Computed values

According to DFT (PBEsol), the band of the C-H stretch of CH2 bonded to C and Ru (the lower in wavenumber of 2 such; one mode per cell) at the reacting site after the step Pt(MeCp)Me3 → C9H15Pt* + H* (Pt(MeCp)Me3 dissociates at a C-H bond of the ring's methyl) on Ru(0001) with a (2×2) O adlayer at quarter-monolayer coverage in hcp hollows (1.0 nm² cell) (remark: not checked against measurements; the product may have lower forms) has an infrared intensity I⊥ (per cell, field perpendicular to the surface plane) of 0.5 km/mol.
According to DFT (r2SCAN), an O atom (bonded to 1 In and 3 Zn; 3.13 Å from the defect) at an O vacancy holding one H (charge -1; as H on metal; the missing O was bonded to 1 In and 3 Zn; nearest metals Zn at 1.5 Å, Zn at 1.9 Å, In at 2.2 Å, Zn at 2.7 Å and Zn at 2.9 Å) in amorphous indium zinc oxide with an atomic In:Zn ratio of 1:3 (remark: such values missed their lab check; a learned potential made the glass; it may ionize in a larger cell; metals trap two of the electrons, and in HSE06 such forms are almost never as stable as charge +1; the sign means little, as η is near 1) has an oxygen-17 quadrupolar coupling C_Q of -2.65 MHz and a ηQ of 0.99.
At the DFT (LDA) level, the polar Pca2₁ phase of Hf0.5Zr0.5O2 with 3.12 cat.% Sr and compensating vacancies on 1.56% of O sites (clamped to the polar phase's (111) plane at +1% biaxial strain, in its own lowest orientation, one quasi-random Zr16Hf15SrO63 cell) (remark: not checked against measurements) shows a shortest axis of the pseudocubic unit cell of 5.025 Å, a pseudocubic lattice parameter bpc, with apc ≤ bpc ≤ cpc of 5.053 Å and a length of the longest pseudocubic cell edge of 5.226 Å.
At the HSE06 on r2SCAN geometries level, an O atom (bonded to 1 Ga and 3 Zn; 3.45 Å from the defect) at interstitial H (charge -1; as a hydroxyl; nearest metals Ga at 2.2 Å, Ga at 2.5 Å, Zn at 2.6 Å, Zn at 2.6 Å and Zn at 2.9 Å) in amorphous gallium zinc oxide with an atomic Ga:Zn ratio of 1:5 (remark: such values missed their lab check; a learned potential made the glass; it may ionize in a larger cell; metals trap two of the electrons, and in HSE06 such forms are almost never as stable as charge +1) shows an oxygen-17 quadrupolar coupling C_Q of -2.55 MHz.
According to r2SCAN molecular dynamics, one impact of a neutral 25 eV Ar atom on Mo(110)-(2×1)-O, 0.5 ML O in threefold hollow sites (incident along the normal, aimed at a point 0.1 Å from the middle of the widest gap between the top atoms, on a line that passes 1.57 Å from Mo 0.1 Å below the top and 1.60 Å from Mo 0.1 Å below the top, slab at 0 K, depths below the host's highest atom, negative above it) (remark: one trajectory, not a mean) has an Ek(slab) after 35.7 fs of 3.69 eV, an Ek(slab) after 68 fs of 9.89 eV, an Ek(slab) after 119 fs of 5.08 eV, an Ek(slab) after 137 fs of 4.93 eV, an Ek(slab) after 155 fs of 6.44 eV and an Ek(slab) after 191 fs of 11.39 eV.
According to DD-PBE0 on HSE06 geometries, a Cr atom occupying an Al lattice site (CrAl) in alpha-alumina (charge +1, spin 1, about C1 symmetry, nucleus: Cr with 6 O at 1.84 to 1.96 Å, part of the defect and with the most spin) (remark: not checked against measurements) has a CQ(⁵³Cr) of -38.9 MHz.
At the PW6B95-D3(BJ)//ωB97X-D3(BJ) level, the reactant complex of the gas-phase abstraction Rh(EtCp)(chd) + CH3 → Rh(cyclo[C(CH2CH2)CHCHCHCH])(chd) + CH4 (doublet; chd: 1,3-cyclohexadiene) (remark: not checked against measurements) shows a H_rel (298 K, separated reactants as zero) of -6.8 kJ mol⁻¹.
According to DFT (r2SCAN), GaSb in F-43m (in shear on (110) along [001], other stresses relaxed) (remark: this method missed its lab check) has an ideal shear strength (first maximum of the true stress) of 9.38 GPa and a ratio of ideal shear strength to shear modulus of 0.217.